rhombohedral Br3 Ga1 Sn1 (#148) / optB86b-vdW / crystallographic density Dx 4.10 g/cc
YNi2RhPt2 (Cmmm), compare: mixture / PBE against the same mixture / E(compound) − E(competing-phase mixture) in DFT-PBE 20 meV per atom